Computed values

Rb$_{2}$NiBr$_{4}$Cl$_{2}$(101) surface (I4/mmm), 11.6-Å-thick slab
functional: HSE06
theoretical band gap: 1.05 eV

SrMgPtGa$_{2}$(100) surface (Imm2), 8.7-Å-thick slab
functional: HSE06
theoretical band gap: 0.00 eV

LaScPd$_{2}$Ga$_{2}$, (10-10)-cut slab, thickness ≈ 12 Å, In substituted for the outermost Ga
functional: HISS
theoretical band gap: 0.00 eV

Sc$_{2}$PBi (P6$_{3}$/mmc)
functional: PBEsol
theoretical band gap: 0.00 eV